Calculated properties

Within transition-state theory on r²SCAN+rVV10, the reaction O-Zr(C5H5)(NMe2)2* + H2O + H2O → O-Zr(C5H5)(NMe2)(OH)* + HNMe2 + H2O (co-reactant's ligand exchange; following O-H* + ZrCp(NMe2)3 → O-Zr(C5H5)(NMe2)2* + HNMe2; the grafted Zr is bonded to one O of the surface) on α-cristobalite SiO2(101) with 4.9 single silanols per nm² (1.63 nm² cell) (remark: this method missed its lab check on barriers; a higher saddle may lie on the way; the products lie above the transition state) is found to have a log10 k (s⁻¹) for barrier crossing from the adsorbed state, 100 °C of 5.5, a log10 k (s⁻¹) for barrier crossing from the adsorbed state, 200 °C of 7.1, a log10 k (s⁻¹) for barrier crossing from the adsorbed state, 300 °C of 8.2 and a log10 k (s⁻¹) for barrier crossing from the adsorbed state, 400 °C of 9.0.
Within transition-state theory on rev-vdW-DF2//r²SCAN+rVV10, the reaction Br* + H* → HBr(g) (recombinative desorption) at neighbouring atoms of two dimers in one row (Si-Br and Si-H) on hydrogen-passivated (2×1) reconstruction of the silicon (001) surface, outside the reaction site (2.36 nm² cell) (remark: r2SCAN+rVV10 missed its lab check on barriers; the products lie above the transition state) is found to have a log10 of the rate constant in s⁻¹ at 400 °C of -5.7, a log10 of the rate constant in s⁻¹ at 600 °C of -1.2, a log10 of the rate constant in s⁻¹ at 800 °C of 1.7 and a log10 of the rate constant in s⁻¹ at 1000 °C of 3.6.
Within transition-state theory on RPBE//r²SCAN+rVV10, the etch step (*Si)SiCl3 → *SiCl + SiCl2(g) (SiCl2 leaving; once the site has reacted with 2 HCl) on Si0.5Ge0.5(100)-(2×1) with one Cl per dimer atom (1.22 nm² cell) (remark: r2SCAN+rVV10 missed its lab check on barriers; includes the strain of a crowded layer; one random arrangement of the alloy) is found to have a log10 of the rate constant for crossing the barrier (in s⁻¹) at 25 °C of -8.9, a log10 of the rate constant for crossing the barrier (in s⁻¹) at 250 °C of 0.5 and a log10 of the rate constant for crossing the barrier (in s⁻¹) at 600 °C of 5.6.